Calculated properties

amorphous Al₂O₃ with a surface F density of 7.2 nm⁻², full inhibitor layer of (dimethylamino)trimethylsilane (bound by SiMe3(NMe2) → SiMe3(NMe2)*), 1.11 nm² slab cell, inhibitor loading 0.9 molecules/nm² by r2SCAN+rVV10 (remark: one more molecule would fit; one patch of a glass that a learned potential made; the slab has a lower form) => average N-Al distance in the surface bonds 2.02 Å, Bader charge of the largest adsorbed moiety of a molecule, averaged over the molecules 0.07 e, change in the cell's dipole moment from the uninhibited surface (positive if its positive end points outward) 0.84 e Å